Simulation summary

ScHfIrAu (P4mm, tetragonal) by r2SCAN -> width of hyperbolic range 0.00 eV, mean interband ε2 from 800 to 2500 nm 38
half-Heusler MgNiBi by r2SCAN -> colour CIELAB (L*) 60, colour CIELAB (a*) 3, colour CIELAB (b*) -29, colour CIELAB (C*) 29
Th2Al2Se (R-3m) by r2SCAN+rVV10 -> width of hyperbolic range 0.00 eV, mean interband ε2 from 800 to 2500 nm 29
RbKNpBr6 (P-31c) by HSE06 -> computed least direct gap 3.08 eV
MoIr₂Ge₃ (Pmc2₁, orthorhombic), 193Ir Mössbauer spectrum by r2SCAN -> mean isomer shift against Ir metal -0.51 mm/s
Ba₅Ga₂ (Ibam, orthorhombic) by r2SCAN -> site moments (Ga) -0.13 μB
NiIr₃O₆ (P2/m, monoclinic) by r2SCAN+U -> net moment 0.16 μB per atom
Ta₅Mn₄Fe (P4/mmm, tetragonal) by r2SCAN (remark: metallic, and in good metals electrons carry most of the heat) -> bulk over shear modulus 2.09, longitudinal sound speed 5.40 km/s, transverse sound speed 2.92 km/s, mean sound speed 3.26 km/s, Debye temperature 401 K, minimum lattice thermal conductivity 1.1 W/(m K)
Ag4Zn5Ga2 (P2/m) by r2SCAN -> interband ε2 (0.5 eV) 105, interband ε2 (0.75 eV) 67, interband ε2 (1 eV) 67, interband ε2 (1.25 eV) 57, interband ε2 (1.5 eV) 40, interband ε2 (2 eV) 24
CsBa₂NpO₅ (Immm, orthorhombic) by HSE06 -> computed band gap 3.02 eV
MnPt5 (Cmmm) by r2SCAN -> mean interband ε2 from 800 to 2500 nm 66
CaMnF₆ (Fm3̄m, cubic) by r2SCAN+U -> gap slope with pressure 36.9 meV/GPa, computed gap slope with log volume -2.38 eV, computed least direct gap slope with log volume -2.38 eV, log moment slope with log volume 0.11, hydrostatic bulk modulus 64.4 GPa
HfZr₄Cu (P4/mmm, tetragonal) by r2SCAN -> resistivity times mean free path along worst axis 21.5 ×10⁻¹⁶ Ω m²
ordered AuIn₀.₅Ga₀.₅ (C2/m, monoclinic) by r2SCAN -> states at Fermi level with spin-orbit coupling 0.34 per eV per atom
LaCoSi₂ (Cmcm, orthorhombic) by r2SCAN -> quadrupole coupling size (Co) 13.8 MHz, highest NQR line (Co) 2.67 MHz
potassium magnesium carbonate (R3̄m, rhombohedral) by r2SCAN shifted to the HSE06 gap -> onset of direct absorption at 1 per μm 7.61 eV, computed onset above band gap 1.43 eV, onset of direct absorption at 10 per μm 8.40 eV, direct absorption at 589 nm 0.00 per μm, efficiency of an ideal solar cell 0.5 μm thick by direct absorption 0.0 %
Mg2Ga2Se5 (P-3m1) by HSE06 -> computed least direct gap 1.38 eV, computed band gap with spin-orbit coupling 1.23 eV, computed least direct gap with spin-orbit coupling 1.23 eV
C₂₂H₁₈CdN₈O₈ (P1̄, triclinic) by r2SCAN+rVV10 -> shear modulus 7.4 GPa, Young's modulus 19.9 GPa, Poisson ratio 0.33, density 1.93 g/cm³, hydrostatic bulk modulus 16.6 GPa, universal anisotropy index 6.0
Pt8In2P (P4/mmm) by r2SCAN -> electrons per atom (filled shells, P 3p) 3.5, band centre from the Fermi level (filled shells, P 3p) -6.18 eV
EuPtGe (P2₁3, cubic) by r2SCAN -> mean Bader charge (Eu) 1.39 e, mean Bader charge (Pt) -1.36 e, mean Bader charge (Ge) -0.03 e
Th3P4-type Nd₃Se₄ by r2SCAN+rVV10 -> density 7.07 g/cm³
C20H14F2 (P21/c) by r2SCAN with spin–orbit coupling -> valence spin splitting 0.00 meV, valence spin splitting coefficient α 0.00 eV Å, conduction spin splitting 0.00 meV, conduction spin splitting coefficient α 0.00 eV Å
Sc₄GaS₃ (I4/mmm, tetragonal) by r2SCAN -> field gradient Vzz (Ga) -1.19 ×10²¹ V/m², field gradient's asymmetry (Ga) 0.00, quadrupole coupling size (Ga) 4.94 MHz, highest NQR line (Ga) 2.47 MHz
Cs3CrSe2S2 (Fmm2) by r2SCAN+rVV10 -> energy of formation -1.10 eV per atom
BaSr7Mo8O24 (P2) by r2SCAN+U -> volume 12.9 Å³ per atom
Mn2O(PO4) (Pnnm) by HSE06 -> sizes of the largest moments within atomic spheres (Mn) 4.05 μB
K₂Tl₂CdCl₆ (C2/m, monoclinic) by r2SCAN+rVV10 -> mean Bader basin volume (K) 21.0 Å³, mean Bader basin volume (Tl) 32.7 Å³, mean Bader basin volume (Cd) 16.1 Å³, mean Bader basin volume (Cl) 33.2 Å³
Rb₄Sc₃UTe₈ (R3̄m, rhombohedral) by r2SCAN+rVV10 -> effective density of valence states at 300 K 6.4e+19 per cm³, distance to the next valence band of its spin 0.02 eV, distance to the valence top of the other spin 1.14 eV
octalithium stannate (R3̄, rhombohedral) by r2SCAN -> mean Bader basin volume (Li) 2.9 Å³, mean Bader basin volume (Sn) 10.0 Å³, mean Bader basin volume (O) 16.2 Å³
Rb₂GeW₃O₁₂ (C2, monoclinic) by r2SCAN -> distance to the next valence band 0.05 eV
ScPtGaSi (Cmc21) by r2SCAN -> volume 16.1 Å³ per atom
2H-gadolinium diiodide by r2SCAN+rVV10 -> largest spin moment within a sphere 7.41 μB